Simulation summary

We ran r²SCAN+rVV10 on ordered Sn<sub>0.5</sub>Ge<sub>0.5</sub>In<sub>2</sub>Te<sub>4</sub> in C2/m, No. 12 and found that its ΔE<sub>f</sub> is -0.31 eV atom⁻¹. When Ti<sub>6</sub>Ga<sub>2</sub>As in P-62m, No. 189 is calculated with MACE-MPA-0 (machine-learned potential), the ΔE<sub>f</sub> is -0.53 eV atom⁻¹. When an ultrathin sheet of ZrTeS<sub>4</sub> in P2/m, No. 10 (1 ML) is calculated with LDA, the ΔE<sub>f</sub> is -0.81 eV atom⁻¹. When Ba<sub>2</sub>AgB<sub>2</sub>S<sub>6</sub> in C2/m, No. 12 is calculated with PET-OMAD-S (machine-learned potential), the ΔE<sub>f</sub> is -1.02 eV atom⁻¹. We ran MACE-MPA-0 (machine-learned potential) on Zr<sub>4</sub>NiGa in P4/mcc, No. 124 and found that its ΔE<sub>f</sub> is -0.38 eV atom⁻¹. We ran HSE06 on PbSnSSe in P2<sub>1</sub>/m, No. 11 and found that its ΔE<sub>f</sub> is -0.48 eV atom⁻¹. We ran PBEsol on Ca4Pd2Au in R-3m and found that its ΔE<sub>f</sub> is -0.59 eV atom⁻¹. We ran r²SCAN+D4 on Al<sub>2</sub>SiS in I-42d, No. 122 and found that its ΔE<sub>f</sub> is -0.46 eV atom⁻¹. When Nb<sub>3</sub>VO<sub>10</sub> in P1, No. 1 is calculated with HSE06, the ΔE<sub>f</sub> is -2.69 eV atom⁻¹. When IrNiSe<sub>4</sub> in C2/m, No. 12 is calculated with r²SCAN+rVV10, the ΔE<sub>f</sub> is -0.34 eV atom⁻¹. We ran MACE-MPA-0 (machine-learned potential) on Hf<sub>4</sub>O in Fdd2, No. 43 and found that its ΔE<sub>f</sub> is -1.17 eV atom⁻¹. We ran PBEsol on MgCd<sub>2</sub>Se<sub>3</sub> in Imm2, No. 44 and found that its ΔE<sub>f</sub> is -0.77 eV atom⁻¹. We ran PET-OMat-S (machine-learned potential) on TaV<sub>3</sub>Ga<sub>2</sub>C<sub>2</sub> in P3m1, No. 156 and found that its ΔE<sub>f</sub> is -0.53 eV atom⁻¹. We ran PET-OMat-S (machine-learned potential) on AgCu<sub>3</sub>In in P-1, No. 2 and found that its ΔE<sub>f</sub> is 0.04 eV atom⁻¹. We ran PET-OMat-S (machine-learned potential) on Sr<sub>2</sub>PdAuZn<sub>2</sub> in Pmc2<sub>1</sub>, No. 26 and found that its ΔE<sub>f</sub> is -0.57 eV atom⁻¹. When Sr<sub>2</sub>RhPtN in P4/mmm, No. 123 is calculated with PBEsol, the ΔE<sub>f</sub> is -0.58 eV atom⁻¹.